DFT results

When the initial uptake of HfCl4 after the inhibitor pentanenitrile (100 Pa; a layer with a one-molecule gap in each cell wherever it stays) on bare Ru(0001) versus amorphous HfO2 with 6.7 OH per nm² (precursor at 10 Pa) is calculated with transition-state theory on rev-vdW-DF2//r2SCAN+rVV10 (no better than guessing on published processes) (remark: this method missed its lab check on sticking probabilities; first steps on ideal surfaces, not a film's selectivity; one patch of a glass that a learned potential made; this approach missed its lab check on selectivity; uptake on HfO2 may be too high; uptake on Ru(0001) may be too high), the log10 of the relative uptake rate on Ru(0001) versus HfO<sub>2</sub> at 150 °C is 0.0, the log10 of the relative uptake rate on Ru(0001) versus HfO<sub>2</sub> at 250 °C is 0.0 and the log10 of the relative uptake rate on Ru(0001) versus HfO<sub>2</sub> at 350 °C is 0.0.